r2SCAN meta-GGA run on orthorhombic Cr4 Nb4 Sn1 (#44) finished: electronic DOS in a window of about ±0.4 eV centered on the Fermi energy = 0.835 states/eV per atom, ΔE_mix vs. I4/mmm Nb8Sn and I4/mmm Cr8Sn = 60.59 meV atom⁻¹
r2SCAN meta-GGA run on tetragonal Co3 Ru3 Ta2 (#115), Zr-on-Ta substitution (Zr(Ta)) (next to 8 Co and 4 Ru), 1/8 substitution finished: unit cell dimension a = 3.771 angstrom, c-axis length = 7.467 angstrom, mean distance between the dopant and its 12 nearest neighbours = 2.679 angstrom, lattice volume change on a per-atom basis = 0.750 %
HSE06 hybrid DFT run on orthorhombic O11 Sr4 Ti4 (#25) finished: computed band gap = 0.00 eV
HSE06 hybrid DFT run on K2MnCl4Br2 (I4/mmm), Re substituting for Mn, 1 in 4 (remark: doubtful: it includes the strain energy of another functional's geometry) finished: substitution energy E_sub = 0.51 eV
SCAN+rVV10 run on LiRuBi2O6 (R3) (remark: not the ground state) finished: largest local magnetic moment (spin contribution) = 1.933 Bohr magnetons
r2SCAN meta-GGA run on Sr2CuO2Br (R-3m), (11-20) surface, 4.0 Å film finished: surface energy = 0.64 J m⁻²
r2SCAN meta-GGA run on tetragonal As1 La2 Se1 (#123), neutral Se self-interstitial (Se(i)), periodic cell with 32 atoms finished: electronic DOS in a window of about ±0.4 eV centered on the Fermi energy = 0.344 states/eV per atom
DFT-LDA run on Zr3Ir (I-42m), (101) surface, 12.5 Å film finished: electronic DOS in a window of about ±0.2 eV centered on the Fermi energy = 1.230 states/eV per atom